| compound | space group | case | functional | remark | result |
|---|---|---|---|---|---|
| ThGeTe | I4/mmm, no. 139 | - | r2SCAN+rVV10 | - | formation energy -1.15 eV per atom |
| CsThRe4P4 | P4/mmm, no. 123 | (001) surface | GGA-PBE | - | surface energy 0.26 J/m² |
| SmVO4 | I41/a | (114) surface | r2SCAN meta-GGA | - | surface energy 1.00 J/m² |
| CuCrVO7 | P1, no. 1 | - | r2SCAN+U | - | volume 13.3 Å³ per atom |
| Ca2ErCuH2 | P4mm, no. 99 | - | r2SCAN meta-GGA | 4f moments left out | largest atomic moment 0.04 μB; magnetisation 0.03 T; size of the spin polarisation at Fermi level 9 % |
| CaCu2S2 | P4_2/m, no. 84 | H interstitial defect | the study of a defect (r2SCAN, against HSE06's band edges) | - | defect's formation energy in mid-gap, under the growth that favours it 2.10 eV |
| Li2PtSn | F-43m, no. 216 | (111) surface | r2SCAN meta-GGA | - | surface energy 0.80 J/m² |
| Au3P2 | R-3m, no. 166 | compare: mixture | RPBE | - | volume in RPBE 20.56 Å³ per atom; formation energy in RPBE -0.107 eV per atom |
| TiWB4 | P6/mmm, no. 191 | - | r2SCAN meta-GGA | - | volume 8.6 Å³ per atom |
| Rb2Ta3SnSb4 | R-3m, no. 166 | - | r2SCAN+rVV10 | - | density 7.52 g/cm³; cohesive energy 4.49 eV/atom; states at Fermi level 0.226 per eV per atom |
| CuNbF6 | R-3, no. 148 | - | r2SCAN meta-GGA | - | density 4.10 g/cm³; energy above competing phases 24 meV/atom; cohesive energy 4.77 eV/atom |
| KWO3 | Pm-3m, no. 221 | - | r2SCAN meta-GGA | - | formation energy -2.33 eV per atom |
| Ho2IrPt | P4/mmm | - | GGA-PBEsol | - | density 15.24 g/cm³; states at Fermi level 0.57 per eV per atom |
| V2CS2 | P-3m1, no. 164 | - | r2SCAN+rVV10 | - | barrier to sliding 2.58 meV/Å² |
| Gd5Pt3 | P6_3/mcm, no. 193 | - | r2SCAN meta-GGA | - | formation energy -0.98 eV per atom |
| PbCdTeO6 | P312 | (2-1-12) surface | band alignment in G0W0 (on r2SCAN's bands) | - | ionisation energy by G0W0 at the most stable face 8.96 eV; electron affinity by G0W0 6.51 eV |
| ZnTe, doped with 10^18.2 cm⁻³ As, grown at 500 °C with anion share 0.23 and 10^−1 bar of hydrogen, annealed at 250 °C | - | - | Our DFT code (r2SCAN) | - | log10 of the holes per cm³ 18.05; supersaturation -0.522 eV |
| BaIr2 | P6/mmm, no. 191 | - | GGA-PBE | - | volume 26.2 Å³ per atom |
| ZrO2: monoclinic ZrO2 with 2 Al and 1 Cl added, and 2 Zr removed, in charge state −1, structure d420bc | - | - | Our DFT code (PBEsol) | - | energy from the start -1.58 eV |
| four-coordinate vacancy adjacent to Ti and Sc in the polar phase of HfO2 (Δμ(O) = −4.5 eV) | - | - | VASP (HSE06 single points, Freysoldt) | Fermi level 2 eV below the conduction edge | formation energy 2.09 eV |
| Br\|Si1Ge2Si1\|Br at +2% strain with 15×10¹² electrons per cm² | - | - | VASP (PBE, rigid bands) | - | Stark shift of the gap -38 meV; gate voltage 1.17 V; capacitance-equivalent thickness 1.62 nm |
| Ba2Rh9B6 | P6/mmm, no. 191 | (10-10) surface | r2SCAN meta-GGA | - | surface energy 1.57 J/m² |
| CsHf3ZrN5 | P63mc | - | r2SCAN+rVV10 | - | net magnetic moment 0.00 μB per atom |
| AlSiCN | Pmn2_1, no. 31 | - | a learned potential, on a structure that the potential relaxed and DFT didn't | - | volume by a learned potential, on a structure that it relaxed and DFT didn't 10.33 Å³ per atom; formation energy by a learned potential, on a structure that it relaxed and DFT didn't -0.941 eV per atom; energy above rivals by a learned potential, on a structure that it relaxed and DFT didn't 54 meV per atom |